First-principles data

Calculations on BaS (P6_3/mmc, #194) (under uniaxial strain of +2.4% in the [1-100] direction, other dimensions fixed) with GW (G0W0 from PBEsol) yield a computed band gap Eg of 3.69 eV. Experimentally, unstrained BaS (rock salt, Fm-3m) has a band gap of 3.78 eV (indirect).
Calculations on Ir2Pd2GeSi3 (Pm) with DFT (PBE) yield a computed band gap Eg of 0.00 eV.
Calculations on InGaPAs (R3m, #160) (+1.5% isotropic strain within the (0001) plane) with DFT (r2SCAN) yield a computed direct gap Eg,dir of 0.625 eV.
Calculations on AgGaTe2 (Pmn2_1, #31) with PBE+D3(BJ) yield a computed band gap Eg of 0.00 eV. Experimentally, AgGaTe2 (chalcopyrite, I-42d) has a band gap of 1.32 eV (298 K, direct).
With DFT (PBEsol), we obtain for TiWO5 (Pm, #6) (-1% isotropic strain within the (001) plane) an electron effective mass m* of 0.68 m_0.
Calculations on PdNi3Ag2Sn2 (Pm, #6) (+0.75% isotropic strain within the (010) plane) with revTPSS yield a D(E) averaged from about 0.2 eV below to about 0.2 eV above EF of 0.588 states/eV per atom.
With SevenNet-l3i5 (machine-learned potential), we obtain for CoAgCu4 (Pm) (remark: without LO-TO splitting) a top zone-centre optical mode of 265 cm⁻¹.
With PBE0@PBE, we obtain for orthorhombic tridymite (SiO2) (C2221) a computed band gap Eg of 8.26 eV. Measurements on SiO2 (phase not stated) find a band gap of 9.0 eV (indirect).
Calculations on WCrGe2Si2 (Amm2, #38) (+2% isotropic strain within the (100) plane) with DFT (LDA) yield a computed band gap Eg of 0.00 eV.
Calculations on CoAuIn5Sn (P4mm, #99) (at 1.5 GPa) with DFT (PBEsol) yield an a-axis lattice constant of 3.123 Å, a c lattice constant of 17.17 Å, a mass density of 9.406 g/cm³, an average nearest-neighbor distance of 2.900 Å and an avg. NN distance at the Au site (12 neighbors) of 3.019 Å.
Calculations on Sn2ZnTe3 (P-3m1, #164) with DFT (r2SCAN) yield a mean atomic volume of 29.2 A^3/atom.
With DFT (r2SCAN), we obtain for BiPO4 (I4_1/amd, #141) a lowest q = 0 optical phonon frequency ν_opt (minus sign if imaginary) of 78.39 cm⁻¹.
With DFT (PBEsol), we obtain for MgZn4O5 (P3m1, #156) (biaxially strained by +1% in the (0001) plane, cell otherwise fixed) an average nearest-neighbor distance of 1.986 Å, a shortest Mg–neighbor distance in the first coordination shell of 1.976 Å and a maximum distance from Mg to its first-shell neighbors of 1.997 Å.
With SevenNet-0 (machine-learned potential), we obtain for AlNbO4 (P21) a mean atomic volume of 12.0 A^3/atom.
Calculations on Al4SbP3 (P-43m) (+1% uniaxial strain along [001]) with GFN1-xTB (tight binding) yield a mean atomic volume of 22.2 A^3/atom.
Calculations on LiScCo4Se8 (F-43m) with DFT (LDA) yield a computed band gap Eg of 0.43 eV.